compound & case & theory & remark & result \\
\hline
inward diffusion of P at the Ni/Si-terminated NiSi(111) surface & axes b < a < c, 1.3 P atoms/nm², from its most stable site on the surface to that up to 2.15 Å deep & r2SCAN+rVV10 on rescaled rev-vdW-DF2 geometries & not checked against measurements; the saddle leads to a state with a displaced host atom & overall barrier (without zero-point energy) 3.65 eV \\
oxygen in-diffusion at Ti(0001) & 1.9 O atoms/nm², from the lowest-energy site within 2.15 Å below the surface to the lowest-energy site at a depth of 2.15–4.3 Å & r2SCAN+rVV10 on rescaled rev-vdW-DF2 geometries & the same calculation in rev-vdW-DF2 missed its lab check; magnetic, but relaxed without spin; a lower route may have been missed & overall barrier (without zero-point energy) 1.61 eV \\
amorphous HfO2 with an OH coverage of 6.7 nm⁻² & etch step *Hf + *OH + HF(g) + NH3(g) → *Hf-F + H2O(g) + NH3(g) (HF turning OH into H2O, with NH3 as the proton's relay), 1.19 nm² surface cell & ωB97M-V//r2SCAN+rVV10 & not checked against measurements; a better way to the gas may need less; a higher saddle may lie on the way; one patch of a glass that a learned potential made; the saddle covers only a later part of the step & overall barrier (largest rise from any state to a later one, desorption included) 1.89 eV \\
outward diffusion of H at the Ru(10-11) surface & 1.5 H atoms/nm², from its most stable site up to 2.15 Å deep to that on the surface & RPBE on rescaled rev-vdW-DF2 geometries & the same calculation in rev-vdW-DF2 missed its lab check & overall barrier (without zero-point energy) 0.47 eV \\
α-quartz SiO2(0001) with a surface F density of 9.7 nm⁻² & etch step (*O)2SiF2 + HF(g) + H2O(g) → (*O)SiF3 + *OH + H2O(g) (HF breaking the Si-O back bond, with H2O as the proton's relay), 1.44 nm² surface cell & HSE06-D3(BJ)//r2SCAN+rVV10 with a CCSD(T) cluster correction & r2SCAN+rVV10 missed its lab check on barriers; a barrierless path may exist; a better way to the gas may need less; a state may be no true minimum; the saddle may be that of another motion & overall barrier (largest rise from any state to a later one, desorption included) 0.94 eV \\
MgF2(110) slab & ligand transfer F* + GeCl4 → Cl* + GeFCl3, which hands Cl to a top Mg atom (originally bonded to 5 F), 1.58 nm² surface cell & ωB97M-V//r2SCAN+rVV10 & r2SCAN+rVV10 missed its lab check on barriers; the ligand ends on another atom; the products lie above the transition state; the saddle covers only part of the step & overall barrier (largest rise from any state to a later one, desorption included) 1.16 eV \\
migration of the S atom deeper into NiSi2 at its Si-terminated (111) surface & sulfur coverage 2.0 nm⁻², from the most favorable site on the surface to the most favorable one at most 2.58 Å beneath it & BEEF-vdW on rescaled rev-vdW-DF2 geometries & not checked against measurements; the saddle leads to a state with a displaced host atom & overall barrier (without zero-point energy) 3.88 eV \\
diffusion of F toward the bulk at the Si/Ti-terminated Ti5Si3(0001) surface & 2.1 F atoms/nm², from the lowest-energy site within 2.15 Å below the surface to the lowest-energy site at a depth of 2.15–4.3 Å & BEEF-vdW on rescaled rev-vdW-DF2 geometries & not checked against measurements; not fully relaxed & overall barrier (without zero-point energy) 1.70 eV \\
α-AlF3(01-12) at its fivefold site & ligand transfer F* + AlCl(CH3)2 → CH3* + AlFCl(CH3), which hands CH3 to a top Al atom (originally bonded to 5 F), 1.92 nm² cell & RPBE//r2SCAN+rVV10 & r2SCAN+rVV10 missed its lab check on barriers; a higher saddle may lie on the way; a lower path may exist; a more strongly bound state lies off this path; the saddle may be that of another motion & overall barrier (largest rise from any state to a later one, desorption included) 1.93 eV \\
hydroxylated bixbyite-type In2O3(111), 3.4 bridging OH/nm² & etch step *In + *OH + HF(g) + HF(g) → *In-F + HF(g) + H2O(g) (HF turning OH into H2O, with a second HF as the proton's relay), 1.78 nm² surface cell & RPBE//r2SCAN+rVV10 & not checked against measurements; a barrierless path may exist; a higher saddle may lie on the way; includes a rearrangement after desorption; the saddle covers only a later part of the step; the saddle may be that of another motion & overall barrier (largest rise from any state to a later one, desorption included) 0.81 eV \\
migration of the F atom deeper into NiAl at its Al-terminated (100) surface & most weakly bound F adatom at a coverage of 4.5 atoms/nm² (3 per cell), the rest remaining adsorbed, from its most stable surface site to its most stable subsurface site within 2.15 Å of the surface & rev-vdW-DF2 & not checked against measurements; metastable, as a structure with another adatom moved lies lower; the saddle leads to a state with another adatom moved & overall barrier (without zero-point energy) 4.30 eV; zero-point correction to the barrier -0.02 eV; rate prefactor (300 °C) 5.8e+12 s⁻¹ \\
B diffusing outward at the Rh(110) surface & 1.6 × 10¹⁴ B atoms/cm², migration from the most favorable site 2.15–4.3 Å deep to the most favorable one no deeper than 2.15 Å & RPBE on rescaled rev-vdW-DF2 geometries & not checked against measurements & overall barrier (without zero-point energy) 1.76 eV \\
diffusion of O toward the bulk at the Al/Ru-terminated RuAl(110) surface & θ_O = 5.3 nm⁻² (4 atoms/cell), least-bound atom, IS: lowest subsurface minimum at depth ≤ 2.15 Å, FS: lowest minimum at depth 2.15–4.3 Å, rest of the adlayer still adsorbed & rev-vdW-DF2 & not checked against measurements & overall barrier (without zero-point energy) 1.73 eV; zero-point correction to the barrier -0.01 eV; rate prefactor (300 °C) 4.9e+12 s⁻¹ \\
migration of the O atom from a deeper site toward the Si-terminated (021) surface of ZrSi2 & axes c < a < b, weakest-bound atom of a 9.8 O atoms/nm² adlayer (6 per cell), others kept on the surface, from its most stable site 2.58–5.16 Å deep to its most stable site within 2.58 Å below the surface & r2SCAN+rVV10 on rescaled rev-vdW-DF2 geometries & not checked against measurements & overall barrier (without zero-point energy) 1.15 eV \\
inward diffusion of O at the Co/Si-terminated CoSi2(110) surface & the most weakly bound atom of an adsorbed layer of 9.9 O atoms/nm² (8 per cell), with the others left on the surface, from its most stable site up to 2.15 Å deep to that 2.15 to 4.3 Å deep & r2SCAN+rVV10 on rescaled rev-vdW-DF2 geometries & not checked against measurements; metastable, as a structure with a displaced host atom lies lower & overall barrier (without zero-point energy) 2.29 eV \\
Ni(111) with a terrace I density of 1.2 per nm² & etch step *NiI + *I → NiI2(g) (the Ni is an adatom, and takes I from the terrace), 0.83 nm² surface cell & r2SCAN+rVV10 & not checked against measurements; the open-shell product is less sure & overall barrier (largest rise from any state to a later one, desorption included) 4.16 eV \\
migration of the C atom deeper into ScSi at its Sc-terminated (010) surface & axes c < a < b, 1.7 C atoms/nm², from its most stable site up to 2.15 Å deep to that 2.15 to 4.3 Å deep & BEEF-vdW on rescaled rev-vdW-DF2 geometries & not checked against measurements; a host atom moved far off its site & overall barrier (without zero-point energy) 1.60 eV \\
(0001) surface of β-Si3N4 covered with NH2 (6.0 nm⁻²) and NH (6.0 nm⁻²) & reaction N-Ta(NtBu)(NEt2)2* + N2H4 → N-Ta(NtBu)(NEt2)(NHNH2)* + HNEt2 (co-reactant's ligand exchange; following N-H* + Ta(NtBu)(NEt2)3 → N-Ta(NtBu)(NEt2)2* + HNEt2; the grafted Ta is bonded to one NH of the surface), 1.50 nm² supercell & HSE06-D3(BJ)//r2SCAN+rVV10 & r2SCAN+rVV10 missed its lab check on barriers; a higher saddle may lie on the way; includes a rearrangement after desorption & overall barrier (largest rise from any state to a later one, desorption included) 1.06 eV \\
HfF4(100) with one added HfF4 unit & ligand transfer F* + SiHCl(CH3)2 → Cl* + SiHF(CH3)2, which hands Cl to the added Hf atom (originally bonded to 6 F), 1.52 nm² surface cell & RPBE//r2SCAN+rVV10 & r2SCAN+rVV10 missed its lab check on barriers; a more strongly bound state lies off this path & overall barrier (largest rise from any state to a later one, desorption included) 0.76 eV \\
hydroxylated wurtzite ZnO(10-10), with 3.0 terminal OH, 3.0 bridging OH and 3.0 H2O per nm² & reaction O-H* + SiH3(NiPr2) → O-SiH3* + HNiPr2 (first ligand exchange), 1.34 nm² cell & r2SCAN+rVV10 & this method missed its lab check on barriers; a higher saddle may lie on the way; a lower path may exist; the path ends above the lowest product, and the step's own rise may be far lower; the saddle covers only a later part of the step; the saddle may be that of another motion & overall barrier (largest rise from any state to a later one, desorption included) 0.85 eV \\
C out-diffusion at the N-terminated ε-TaN(10-11) surface & initial state: most stable subsurface site down to 2.15 Å, final state: most stable surface site, 1.2 C atoms nm⁻² & r2SCAN+rVV10 on rescaled rev-vdW-DF2 geometries & not checked against measurements; a host atom moved far off its site; metastable, as a structure with a displaced host atom lies lower & overall barrier (without zero-point energy) 1.30 eV \\
glassy HfOF2 & ligand transfer F* + SiHCl(CH3)2 → Cl* + SiHF(CH3)2, which hands Cl to a top Hf atom (originally bonded to 6 F), 1.39 nm² surface cell & rev-vdW-DF2//r2SCAN+rVV10 & r2SCAN+rVV10 missed its lab check on barriers; a higher saddle may lie on the way; a more strongly bound state lies off this path; one site of one small amorphous model; the barrier may be largely the molecule's release from another site & overall barrier (largest rise from any state to a later one, desorption included) 0.90 eV \\
B penetration into MnP-type RhSi through its Si-terminated (011) surface & cell axes with b < a < c, 1.3 B/nm², from the most stable site within the top 2.15 Å to the most stable site 2.15–4.3 Å below the surface & BEEF-vdW on rescaled rev-vdW-DF2 geometries & not checked against measurements; metastable, as a structure with a displaced host atom lies lower & overall barrier (without zero-point energy) 1.36 eV \\
fluorinated α-Al2O3(0001), with 10.2 F per nm² & ligand transfer F* + GeCl4 → Cl* + GeFCl3, which hands Cl to a top Al atom (originally bonded to 2 O and 2 F), 1.37 nm² cell & HSE06-D3(BJ)//r2SCAN+rVV10 & r2SCAN+rVV10 missed its lab check on barriers; a more strongly bound state lies off this path; the starting site has a lower form & overall barrier (largest rise from any state to a later one, desorption included) 0.73 eV \\